Computed values

amorphous In-Ga-Zn-O (In:Ga:Zn = 4:2:3), O atom (bonded to 2 In and 2 Zn; 3.52 Å from the defect) at an O vacancy (charge 0; the missing O was bonded to 3 In and 1 Zn; nearest metals In at 1.8 Å, Zn at 1.8 Å, In at 2.5 Å, In at 3.1 Å and Zn at 3.6 Å) / LAK on r2SCAN geometries (remark: such values missed their lab check; a learned potential made the glass) / C_Q(¹⁷O) 2.94 MHz
a-InGaZnO4 obtained at a quenching rate of 3 K ps⁻¹, Zn atom (bonded to 5 O at 1.91 to 2.41 Å), defect-free, quenched sample 8 / r2SCAN with semicore states (remark: such values missed their lab check; a learned potential made the glass) / ⁶⁷Zn C_Q 28.4 MHz
solution-phase Si-Si bond oxidation of Si(SiH3)2(OH)-SiH3 (Si cluster model, oxidizer: H2O2, solvent: water), 2 further explicit waters, etchant at 1 mol/L, multistep oxidation / r2SCAN-D4/SMD//B3LYP-D4 (remark: this method missed its lab check; in ωB97M-V/SMD it lies below a neighboring minimum, so is no barrier from that side) / first transition-state Gibbs energy referenced to infinitely separated reactants (silicon–oxygen bond formation and 2 hydrogen transfers, 25 °C) 69.7 kJ/mol
perovskite modification of NaTaO3, stress-free, space group Pnma, pseudocubic axes a ≤ b ≤ c / PBEsol on r2SCAN+rVV10 geometries (remark: this method missed its lab check) / optical relative permittivity parallel to a 5.30 / ε∞ along b 5.30 / high-frequency dielectric constant along c 5.28
the reaction CH3CCHC* → CH2CCHC* + H* on Al/Ir-terminated IrAl(110) / optB88-vdW//rev-vdW-DF2 (remark: the same calculation in rev-vdW-DF2 missed its lab check) / Ea from the adsorbed reactant 0.73 eV
symmetric W(110)/a-HfO2/W(110) capacitor structure, interface 2 / LAK (remark: one small model of the interface; the same calculation in HSE06 failed its lab check on electron barriers) / hole barrier Φh (EF to oxide VBM) 3.39 eV
N vacancy in the near-interface region of Si3N4 on polar-face Al0.25Ga0.75N, 3.7 Å into the amorphous Si3N4 from interface 2, the N face, (000-1), of Al0.25Ga0.75N against Si3N4, at a site bonded to 3 Si, Fermi level at the VBM of Al0.25Ga0.75N, against N2 molecules / HISS (remark: one site in one model; includes a wider rearrangement of the stack; the defect moves or rebonds away from this site; not converged with the cell's size; not checked against measurements) / E_form(q = +3) -4.77 eV
the MnP-type NiSi(010) / one sheet of h-BN / MnP-type NiSi(010) junction, listed from the bottom up, matched at 3:16:3 surface cells, strained by up to 2%, each crystal's close-packed rows turned from the last one's by 10° then 10°, taking the sheet's zigzag rows / rev-vdW-DF2 (remark: the same calculation in r2SCAN missed its lab check; an idealized interface; a layer is distorted or partly rebuilt; a lower structure may exist) / work of adhesion (between the h-BN and the upper NiSi) 0.40 J/m²